crystal, symmetry, case, theory, remark, result, lab value
Au3PSSe3, "Cm, #8", -, LDA, -, volume 21.9 Å³ per atom, -
InGaSb2, Pmm2, -, PBEsol+SOC, -, density of states within about 0.2 eV of the Fermi level 0.384 states/eV per atom, -
CrPt4Pd, "Pmmm, #47", -, r²SCAN, -, density of states within about 0.4 eV of the Fermi level 1.135 states/eV per atom; spin polarisation near the Fermi level 36.60 %; highest zone-centre vibration of the computed cell 268.2 cm⁻¹; largest spin moment on one atom 3.035 μB, -
perovskite YRuO3, -, +2.4% equibiaxial strain in (010), r²SCAN, -, net moment 0.20 μB per atom, -
Pb4CdTe5, "R-3m, #166", -, GGA-PBEsol, -, energy of formation -0.35 eV per atom, -
MgCu2GeTe2Se2, "Fmm2, #42", -, revTPSS, doubtful: it includes the strain energy of another functional's geometry, energy of mixing from MgCu2GeSe4 and MgCu2GeTe4 in the I-42m structure 14.83 meV/atom, -
TiRh3In2, "P4/mmm, #123", -, MACE-MPA-0 (machine-learned potential), -, energy of formation -0.58 eV per atom, -
Ti2MoC, C2/m, -, MACE-MPA-0 (machine-learned potential), -, volume 13.3 Å³ per atom, -
MgAu6In, P-6m2, -, GGA-PBEsol, -, bulk modulus 140 GPa, -
Hf2VPd2, "I4/mmm, #139", -, GGA-PBEsol, -, density of states within about 0.4 eV of the Fermi level 0.808 states/eV per atom; spin polarisation near the Fermi level -6.86 %; highest zone-centre vibration of the computed cell 236.2 cm⁻¹; largest spin moment on one atom 1.916 μB, -
Pb3HgS4, "P4/mmm, #123", -, r²SCAN, -, lowest optical phonon at the zone centre (negative if imaginary) -45.98 cm⁻¹, -
zinc-blende GaN, F-43m, -, GGA-PBEsol, -, calculated band gap 1.73 eV, "band gap = 3.23 eV (zincblende, direct, modulated photoreflectance)"
Pb2BiI, "R-3m, #166", -, PET-OMAD-S (machine-learned potential), -, elastic constant C44 21.95 GPa; Poisson's ratio (Hill average) 0.330; longitudinal speed of sound in a polycrystal 2.281 km/s; transverse speed of sound in a polycrystal 1.148 km/s; elastic Debye temperature 116.4 K, -
K4Na2PAs, "P-6m2, #187", -, r²SCAN, -, volume 31.3 Å³ per atom, -
Hf2Mo, Cmcm, +1% uniaxial strain along [010], MACE-MPA-0 (machine-learned potential), -, lowest optical phonon at the zone centre (negative if imaginary) 73.04 cm⁻¹, -
L12 PtCu3, -, at 3 GPa, r²SCAN, -, density of states within about 0.2 eV of the Fermi level 0.449 states/eV per atom, -
SrMg7O8, "P3m1, #156", -, r2SCAN+D3(BJ), -, volume 12.7 Å³ per atom, -
Ti2Ir, "I4/mmm, #139", -, LDA+SOC, doubtful: it includes the strain energy of another functional's geometry, energy of formation -0.73 eV per atom, -
ScRuNiIn, "F-43m, #216", -, r²SCAN, -, volume 15.7 Å³ per atom, -
RhO2F6, "P-1, #2", at 4 GPa, MACE-MPA-0+D3(BJ) (machine-learned potential), -, lowest optical phonon at the zone centre (negative if imaginary) 77.00 cm⁻¹, -
ZrGa2Al, "I-4m2, #119", -, GGA-PBEsol, -, density of states within about 0.2 eV of the Fermi level 0.289 states/eV per atom; mean Fermi velocity 7.045 10⁵ m/s; shear modulus (Hill average) 83.00 GPa; Young's modulus (Hill average) 199.4 GPa; elastic constant C11 196.3 GPa; elastic constant C12 105.1 GPa, -
AgCdAlS3, Cm, -, r2SCAN+SOC, -, calculated band gap 1.40 eV, -
Mo6B3C, "Amm2, #38", -, r²SCAN, without LO-TO splitting, top optical phonon 583 cm⁻¹, -
BeCd3Te4, "R3m, #160", -, r2SCAN0, -, calculated band gap 2.79 eV, -